Simulation summary

Compound, Symmetry, System, Theory, Remark, Result
Nb3Tc, P4/mmm, (110) surface, the study of adsorption in HSE06+D4 (starting from r²SCAN's structures), -, E_ads(O) from HSE06+D4 -2.71 eV
monoclinic AgAsIn₂S₂ (010) surface, Cc, -, the study of adsorption in HSE06+D4 (starting from r²SCAN+rVV10's structures), -, E_ads(O) from HSE06+D4 1.86 eV; E_ads(S) from HSE06+D4 0.20 eV; oxygen adsorption energy minus sulfur adsorption energy using HSE06 with the D4 dispersion correction 1.655 eV
hexagonal B₆Nb₂V (101̄3) surface, P6/mmm, -, the study of adsorption in HSE06+D4 (starting from r²SCAN's structures), -, E_ads(O) from HSE06+D4 -1.43 eV
monoclinic HgMg₂Te₃ (010) surface, Cc, -, the study of adsorption in HSE06+D4 (starting from r²SCAN+rVV10's structures), -, E_ads(O) from HSE06+D4 0.89 eV; E_ads(S) from HSE06+D4 0.15 eV; oxygen adsorption energy minus sulfur adsorption energy using HSE06 with the D4 dispersion correction 0.74 eV
monoclinic AgGeP₃Si (010) surface, Cm, -, the study of adsorption in HSE06+D4 (starting from r²SCAN's structures), -, E_ads(O) from HSE06+D4 -0.03 eV
rhombohedral HfN₂Th (101̄4) surface, R3̄m, -, the study of adsorption in HSE06+D4 (starting from r²SCAN's structures), -, E_ads(O) from HSE06+D4 -2.14 eV
Ba2SrB18, P4/mmm, (113) surface, the study of adsorption in HSE06+D4 (starting from r²SCAN's structures), -, E_ads(O) from HSE06+D4 -1.70 eV; E_ads(S) from HSE06+D4 -2.02 eV; oxygen adsorption energy minus sulfur adsorption energy using HSE06 with the D4 dispersion correction 0.317 eV
monoclinic C₃Nb₂Zr₂ (311̄) surface, C2/m, -, the study of adsorption in HSE06+D4 (starting from r²SCAN's structures), -, E_ads(O) from HSE06+D4 -2.40 eV
tetragonal Ag₂CdSnTe₄ (001) surface, I4̄2m, -, the study of adsorption in HSE06+D4 (starting from r²SCAN+rVV10's structures), -, E_ads(O) from HSE06+D4 1.94 eV; E_ads(S) from HSE06+D4 0.80 eV; oxygen adsorption energy minus sulfur adsorption energy using HSE06 with the D4 dispersion correction 1.137 eV
tetragonal In₂SnTe (110) surface, I4̄2d, -, the study of adsorption in HSE06+D4 (starting from r²SCAN+rVV10's structures), -, E_ads(O) from HSE06+D4 0.62 eV; E_ads(S) from HSE06+D4 -0.36 eV; oxygen adsorption energy minus sulfur adsorption energy using HSE06 with the D4 dispersion correction 0.985 eV
Al2SbP, I-42d, (102) surface, the study of adsorption in HSE06+D4 (starting from r²SCAN+rVV10's structures), -, E_ads(O) from HSE06+D4 0.08 eV; E_ads(S) from HSE06+D4 -0.62 eV; oxygen adsorption energy minus sulfur adsorption energy using HSE06 with the D4 dispersion correction 0.697 eV
cubic As₃In₄P (100) surface, P4̄3m, -, the study of adsorption in HSE06+D4 (starting from r²SCAN+rVV10's structures), -, E_ads(O) from HSE06+D4 0.49 eV; E_ads(S) from HSE06+D4 -0.96 eV; oxygen adsorption energy minus sulfur adsorption energy using HSE06 with the D4 dispersion correction 1.455 eV
cubic Pb₇SnTe₈ (100) surface, Fm3̄m, -, the study of adsorption in HSE06+D4 (starting from r²SCAN+rVV10's structures), -, E_ads(O) from HSE06+D4 2.08 eV
tetragonal AlInSb₂ (112) surface, P4̄m2, -, the study of adsorption in HSE06+D4 (starting from r²SCAN+rVV10's structures), -, E_ads(O) from HSE06+D4 -0.02 eV; E_ads(S) from HSE06+D4 -0.59 eV; oxygen adsorption energy minus sulfur adsorption energy using HSE06 with the D4 dispersion correction 0.568 eV
hexagonal GaHfRh (112̄1) surface, P6̄2m, -, the study of adsorption in HSE06+D4 (starting from r²SCAN's structures), on one of two sides that nearly tie, E_ads(O) from HSE06+D4 -2.01 eV
orthorhombic GeMgN₂ (100) surface, Pna2₁, -, the study of adsorption in HSE06+D4 (starting from r²SCAN's structures), -, E_ads(O) from HSE06+D4 1.36 eV; E_ads(S) from HSE06+D4 -0.76 eV; oxygen adsorption energy minus sulfur adsorption energy using HSE06 with the D4 dispersion correction 2.119 eV